DFT results

- ordered AlP0.5As0.5 (Cm), pressurized to 6 GPa: PBEsol (remark: doubtful) average electron effective mass 0.30 m0
- Sr2ZrTiO6 (P4/mbm): PBEsol average electron effective mass 0.64 m0
- MgGeO2 (P4mm), pressurized to 6 GPa: rev-vdW-DF2 average electron effective mass 0.59 m0
- TaVO5 (P1), constrained to the TaNbO5 lattice: PBE (remark: doubtful) average electron effective mass 4.53 m0
- InCu7O4 (C2/m), +3.6% biaxial strain parallel to (001): optB88-vdW average electron effective mass 0.23 m0
- Ba3SnTi2O9 (P4/mmm): PBE average electron effective mass 0.67 m0
- melilite-type Ba2ZnGe2O7: AM05 average electron effective mass 0.37 m0
- In4Al4NP7 (Cm): LAK average electron effective mass 0.21 m0
- HfMoO5 (C2/m), ordered Cm structure with 86% unlike-atom pairs: LDA (remark: doubtful) average electron effective mass 0.81 m0
- ordered Li2Se0.25S0.75 (Pm-3m): revPBE average electron effective mass 0.40 m0
- Hf2ZrGeO8 (Amm2): PBE average electron effective mass 0.74 m0
- gallium monotelluride, two-dimensional structure, uniaxial strain εyy = +3%, y in-plane and ⊥ shortest lattice vector: PBE (remark: doubtful) average electron effective mass 0.29 m0
- CsRbLu2Se4 (P1): PBE+D3(BJ) (remark: doubtful) average electron effective mass 0.47 m0
- Mg3ZnS3Se (Pmm2), -3% biaxial strain in the (001) plane, other dimensions held: PBEsol average electron effective mass 0.23 m0
- HfSi3C4 (P3m1): RPBE average electron effective mass 0.43 m0
- rutile germanium(IV) oxide, -1.6% axial strain in the [100] direction: WC average electron effective mass 0.21 m0